First-principles data

formula & space group & case & functional & remark & surface energy [J/m2] \\
\hline
(100) ScNi2B2C surface & I4/mmm & film thickness 8.4 Å & r²SCAN+rVV10 & - & 2.82 \\
(10-10) Sc6Sn2Si surface & P-62m & film thickness 6.6 Å & PET-OMAD-S (machine-learned potential) & - & 1.32 \\
(11-20) SrIn2N2 surface & P6_3/mmc & film thickness 3.5 Å & GGA-PBEsol & - & 0.83 \\
(11-20) Ag3Al4 surface & R-3m & film thickness 5.9 Å & r²SCAN & doubtful: the cells may differ in a second way, such as a distortion that only some of them made, so their differences needn't come from the stated change & 0.91 \\
(100) Nb8V2Mo surface & C2/m & film thickness 15.1 Å & MACE-MPA-0 (machine-learned potential) & - & 2.27 \\
BaZnAlSi2 & I-4m2 & (100) surface, 6.7 Å film & GGA-PBEsol & - & 0.80 \\
(001) Ca2AgIn surface & Pmma & film thickness 10.5 Å & WC & doubtful: it includes the strain energy of another functional's geometry & 0.81 \\
(100) V2MoO6 surface & P4_2/mnm & film thickness 7.0 Å & GGA-PBEsol & doubtful & 0.94 \\
(110) PtNi5 surface & P4/mmm & film thickness 7.3 Å & HSE06 & doubtful: it includes the strain energy of another functional's geometry & 1.48 \\
MgGa & Cmcm & (110) surface, 11.0 Å film & r²SCAN & - & 0.74 \\
(110) NiB surface & I4_1/amd & film thickness 4.1 Å & r²SCAN & - & 1.59 \\
Ti2Co & I4/mmm & (100) surface, 11.8 Å film & HSE06 & doubtful: it includes the strain energy of another functional's geometry & 2.45 \\
(010) IrIn surface & C2/m & film thickness 8.9 Å & GGA-PBEsol & - & 1.36 \\
(010) Y4Co4Ga surface & C2/m & film thickness 4.0 Å & GGA-PBEsol & - & 1.44 \\
(11-20) CdSnS2 surface & P6_3mc & film thickness 10.2 Å & GGA-PBEsol & - & 0.21 \\
(110) LiNi2Si surface & Fm-3m & film thickness 3.9 Å & mBEEF & doubtful: it includes the strain energy of another functional's geometry & 1.29 \\